InMgPd$_{4}$Sc$_{2}$ [P4/mmm, No. 123] by r2SCAN => absolute value of the nuclear quadrupole coupling constant of palladium 26.4 MHz, Pd NQR frequency ν$_{NQR}$ (highest line) 7.45 MHz, principal EFG component V$_{zz}$ at the In site 0.30 ×10²¹ V/m², EFG asymmetry (In) 0.00, absolute value of the nuclear quadrupole coupling constant of indium 5.62 MHz, In NQR frequency ν$_{NQR}$ (highest line) 0.937 MHz
AsBa$_{4}$BiBr$_{2}$ [P2/m, No. 10] by r²SCAN+rVV10 => absolute value of the nuclear quadrupole coupling constant of arsenic 25.8 MHz, As NQR frequency ν$_{NQR}$ (highest line) 13.1 MHz
Ti3Ni2IrAl3 [P-62m] by r2SCAN => absolute value of the nuclear quadrupole coupling constant of nickel 15.6 MHz, Ni NQR frequency ν$_{NQR}$ (highest line) 7.81 MHz, principal EFG component V$_{zz}$ at the Al site 1.90 ×10²¹ V/m², EFG asymmetry (Al) 0.77, absolute value of the nuclear quadrupole coupling constant of aluminum 6.73 MHz, Al NQR frequency ν$_{NQR}$ (highest line) 1.85 MHz
F$_{2}$GeMn$_{2}$Te$_{2}$ [P$\bar{4}$m2, No. 115] by r2SCAN => absolute value of the nuclear quadrupole coupling constant of germanium 10.6 MHz, Ge NQR frequency ν$_{NQR}$ (highest line) 1.76 MHz, principal EFG component V$_{zz}$ at the Te site -21.9 ×10²¹ V/m², EFG asymmetry (Te) 0.76
CaGa2I8 [C2/m] by r²SCAN+rVV10 => absolute value of the nuclear quadrupole coupling constant of gallium 11.5 MHz, Ga NQR frequency ν$_{NQR}$ (highest line) 5.77 MHz
BaGe$_{2}$In$_{2}$ [I4/mmm, No. 139] by r2SCAN => absolute value of the nuclear quadrupole coupling constant of indium 85.0 MHz, In NQR frequency ν$_{NQR}$ (highest line) 14.2 MHz, principal EFG component V$_{zz}$ at the Ge site -9.59 ×10²¹ V/m², EFG asymmetry (Ge) 0.00, absolute value of the nuclear quadrupole coupling constant of germanium 45.5 MHz, Ge NQR frequency ν$_{NQR}$ (highest line) 7.58 MHz
Ti3CrCo2 [Cmmm] by r2SCAN => absolute value of the nuclear quadrupole coupling constant of cobalt 13.8 MHz, Co NQR frequency ν$_{NQR}$ (highest line) 2.96 MHz
C11b CuHf$_{2}$ by r2SCAN => absolute value of the nuclear quadrupole coupling constant of copper 21.4 MHz, Cu NQR frequency ν$_{NQR}$ (highest line) 10.7 MHz
Co$_{2}$Ga$_{3}$RhZr$_{3}$ [P$\bar{6}$2m, No. 189] by r2SCAN => absolute value of the nuclear quadrupole coupling constant of cobalt 90.7 MHz, Co NQR frequency ν$_{NQR}$ (highest line) 19.4 MHz, principal EFG component V$_{zz}$ at the Rh site 9.67 ×10²¹ V/m², EFG asymmetry (Rh) 0.00, principal EFG component V$_{zz}$ at the Ga site 3.89 ×10²¹ V/m², EFG asymmetry (Ga) 0.24
Ag$_{2}$AsCl$_{6}$Na [R3, No. 146] by r²SCAN+rVV10 => absolute value of the nuclear quadrupole coupling constant of arsenic 4.01 MHz, As NQR frequency ν$_{NQR}$ (highest line) 2.01 MHz
Cl$_{2}$Cu$_{3}$F$_{6}$Ti [P$\bar{1}$, No. 2] by r²SCAN+U => absolute value of the nuclear quadrupole coupling constant of chlorine 18.9 MHz, Cl NQR frequency ν$_{NQR}$ (highest line) 10.7 MHz
AgFeBrCl3 [P1] by r²SCAN+U+rVV10 => absolute value of the nuclear quadrupole coupling constant of bromine 146 MHz, Br NQR frequency ν$_{NQR}$ (highest line) 81.6 MHz
Cl$_{6}$InScSr [P$\bar{3}$1c, No. 163] by r²SCAN+rVV10 => absolute value of the nuclear quadrupole coupling constant of scandium 0.289 MHz, Sc NQR frequency ν$_{NQR}$ (highest line) 0.062 MHz, principal EFG component V$_{zz}$ at the In site 0.74 ×10²¹ V/m², EFG asymmetry (In) 0.00, absolute value of the nuclear quadrupole coupling constant of indium 13.8 MHz, In NQR frequency ν$_{NQR}$ (highest line) 2.30 MHz
Bi$_{2}$SSc$_{2}$Sr$_{2}$ [I4/mmm, No. 139] by r²SCAN+rVV10 => absolute value of the nuclear quadrupole coupling constant of scandium 32.3 MHz, Sc NQR frequency ν$_{NQR}$ (highest line) 6.80 MHz, principal EFG component V$_{zz}$ at the Bi site -2.56 ×10²¹ V/m², EFG asymmetry (Bi) 0.00, absolute value of the nuclear quadrupole coupling constant of bismuth 26.1 MHz, Bi NQR frequency ν$_{NQR}$ (highest line) 4.35 MHz
Ga$_{3}$Ge$_{4}$Sr$_{2}$Zn [P$\bar{4}$m2, No. 115] by r2SCAN => absolute value of the nuclear quadrupole coupling constant of zinc 1.98 MHz, Zn NQR frequency ν$_{NQR}$ (highest line) 0.593 MHz
C$_{6}$H$_{9}$BrN$_{4}$O [P$\bar{1}$, No. 2] by r²SCAN+rVV10 => absolute value of the nuclear quadrupole coupling constant of bromine 48.6 MHz, Br NQR frequency ν$_{NQR}$ (highest line) 26.6 MHz
Nb$_{2}$SnTa [P4$_{2}$/mmc, No. 131] by r2SCAN => absolute value of the nuclear quadrupole coupling constant of niobium 56.8 MHz, Nb NQR frequency ν$_{NQR}$ (highest line) 9.29 MHz, principal EFG component V$_{zz}$ at the Sn site 2.31 ×10²¹ V/m², EFG asymmetry (Sn) 0.10
TiTaNb2C4 [P2/m] by r2SCAN => absolute value of the nuclear quadrupole coupling constant of tantalum 194 MHz, Ta NQR frequency ν$_{NQR}$ (highest line) 38.7 MHz
BaInSr$_{3}$ [P2$_{1}$/c, No. 14] by r2SCAN => absolute value of the nuclear quadrupole coupling constant of indium 58.6 MHz, In NQR frequency ν$_{NQR}$ (highest line) 9.55 MHz
TiNbC2 [P4/mmm] by r2SCAN => absolute value of the nuclear quadrupole coupling constant of niobium 9.13 MHz, Nb NQR frequency ν$_{NQR}$ (highest line) 1.52 MHz
C$_{4}$H$_{6}$B$_{12}$Cs$_{2}$I$_{12}$N$_{2}$ [C2/m, No. 12] by r²SCAN+rVV10 => absolute value of the nuclear quadrupole coupling constant of nitrogen 3.60 MHz, N NQR frequency ν$_{NQR}$ (highest line) 2.70 MHz
MnTi$_{4}$ [I4/m, No. 87] by r2SCAN => absolute value of the nuclear quadrupole coupling constant of manganese 7.23 MHz, Mn NQR frequency ν$_{NQR}$ (highest line) 2.17 MHz
Nb3AsTe3 [P63/m] by r2SCAN => absolute value of the nuclear quadrupole coupling constant of arsenic 1.95 MHz, As NQR frequency ν$_{NQR}$ (highest line) 0.974 MHz, principal EFG component V$_{zz}$ at the Te site -13.8 ×10²¹ V/m², EFG asymmetry (Te) 0.03
CrSbS [P213] by r2SCAN => absolute value of the nuclear quadrupole coupling constant of antimony 757 MHz, Sb NQR frequency ν$_{NQR}$ (highest line) 227 MHz, principal EFG component V$_{zz}$ at the S site 7.30 ×10²¹ V/m², EFG asymmetry (S) 0.00, absolute value of the nuclear quadrupole coupling constant of sulfur 12.3 MHz, S NQR frequency ν$_{NQR}$ (highest line) 6.13 MHz
LaTiRh2Al [I-4m2] by r2SCAN => absolute value of the nuclear quadrupole coupling constant of titanium 14.0 MHz, Ti NQR frequency ν$_{NQR}$ (highest line) 2.99 MHz, principal EFG component V$_{zz}$ at the Rh site 11.5 ×10²¹ V/m², EFG asymmetry (Rh) 0.54, principal EFG component V$_{zz}$ at the Al site 0.10 ×10²¹ V/m², EFG asymmetry (Al) 0.00
FeMn$_{3}$Ta$_{2}$ [R$\bar{3}$m, No. 166] by r2SCAN => absolute value of the nuclear quadrupole coupling constant of manganese 13.2 MHz, Mn NQR frequency ν$_{NQR}$ (highest line) 3.96 MHz, principal EFG component V$_{zz}$ at the Fe site -2.72 ×10²¹ V/m², EFG asymmetry (Fe) 0.00
LaSbAs2 [Cm] by r²SCAN+rVV10 => absolute value of the nuclear quadrupole coupling constant of antimony 263 MHz, Sb NQR frequency ν$_{NQR}$ (highest line) 75.6 MHz
Ga$_{2}$PtRu [P4/mmm, No. 123] by r2SCAN => absolute value of the nuclear quadrupole coupling constant of gallium 13.3 MHz, Ga NQR frequency ν$_{NQR}$ (highest line) 6.73 MHz
Cu$_{2}$F$_{7}$NaRb$_{2}$ [I4/mmm, No. 139] by r²SCAN+U => absolute value of the nuclear quadrupole coupling constant of sodium 0.172 MHz, Na NQR frequency ν$_{NQR}$ (highest line) 0.086 MHz, principal EFG component V$_{zz}$ at the Cu site 29.4 ×10²¹ V/m², EFG asymmetry (Cu) 0.00, absolute value of the nuclear quadrupole coupling constant of copper 157 MHz, Cu NQR frequency ν$_{NQR}$ (highest line) 78.3 MHz
denningite-type CuMnO$_{10}$Te$_{4}$ by r²SCAN+U => absolute value of the nuclear quadrupole coupling constant of manganese 27.3 MHz, Mn NQR frequency ν$_{NQR}$ (highest line) 8.05 MHz, principal EFG component V$_{zz}$ at the Te site -49.2 ×10²¹ V/m², EFG asymmetry (Te) 0.43
La2Sc2Si2N [I4/mmm] by r2SCAN => absolute value of the nuclear quadrupole coupling constant of nitrogen 0.886 MHz, N NQR frequency ν$_{NQR}$ (highest line) 0.664 MHz
CeGeOZn [P4/nmm, No. 129] by r2SCAN => absolute value of the nuclear quadrupole coupling constant of germanium 10.8 MHz, Ge NQR frequency ν$_{NQR}$ (highest line) 1.81 MHz, principal EFG component V$_{zz}$ at the O site 0.37 ×10²¹ V/m², EFG asymmetry (O) 0.00, absolute value of the nuclear quadrupole coupling constant of oxygen 0.231 MHz, O NQR frequency ν$_{NQR}$ (highest line) 0.069 MHz